Calculated properties

EuGa (C2/m); r2SCAN; number of electrons in occupied 4p states per Ga atom 2.1; band center ε_4p − EF of occupied Ga states -1.77 eV